First-principles data

monoclinic Y6Al2CrN3 in C2/m by r2SCAN meta-GGA (remark: not the ground state) -> net magnetic moment 0.39 μB/atom
tetragonal Sc2CoIn in P4/mmm, -1.5% equibiaxial strain in (100), other strain components zero by HISS -> net magnetic moment 0.30 μB/atom
tetragonal Fe3Co4Ge in P4/mmm, under 4 GPa by rev-vdW-DF2 -> net magnetic moment 1.78 μB/atom
tetragonal Fr2MnI2Cl4 in I4/mmm, (001) biaxial strain, ε = +1% by DFT (PBEsol) -> net magnetic moment 0.33 μB/atom